Computed values

- Ce2N2Se in P-3m1, (11-20) surface, 3.9 Å film: HSE06 ionization potential (IP) 5.06 eV
- InMnI3 in C2/m, (110) surface, 8.5 Å film: optB88-vdW (remark: not the ground state) calculated band-gap energy 1.19 eV
- Ir3Co5Ni2 in P3m1: PBEsol enthalpy of formation 0.09 eV/atom
- intermetallic MoAl$_4$ in Cm, Ag replacing Mo (11-fold site), 1 in 6: PBEsol substitutional energy 1.24 eV
- MgTiO3 in P-1, (001) surface, 10.1 Å film: sX-LDA calculated direct gap E$_g$,dir 5.181 eV [experiment: bulk MgTiO3 (R-3): band gap = 3.7 eV (298 K)]
- NiSiP$_2$(11$\bar{2}$0) surface in P3m1, 6.9 Å film: PBEsol+DMFT largest long-lived d-shell local moment in the paramagnetic state 0.101 μB, largest instantaneous d-shell magnetic moment 1.027 μB, quasiparticle mass enhancement factor m*/m$_b$ 1.160
- strontium titanium platinum oxide Sr$_2$TiPtO$_6$ in I4/m, (100)-oriented surface, 8.2 Å film: HSE06 nearest-neighbor distance averaged over all atoms 2.012 Å, slab thickness between the outermost nuclei 7.809 Å, minimum distance between any two atoms 1.734 Å
- scandium oxide Sc$_3$O in R$\bar{3}$c, Lu replacing Sc, 1 in 24: r2SCAN substitutional energy 0.20 eV